{"compound": "tetragonal Ta2Ba3S7", "space_group": "I4/mmm", "method": "r2SCAN+rVV10", "nearest neighbours (Ta–S) [Å]": 2.40, "nearest neighbours (Ba–S) [Å]": 3.08}
{"compound": "tetragonal AlGa4", "space_group": "P4/mmm", "method": "r2SCAN", "reflectance (450 nm) [%]": 76, "reflectance (550 nm) [%]": 86, "reflectance (633 nm) [%]": 87, "reflectance (650 nm) [%]": 87}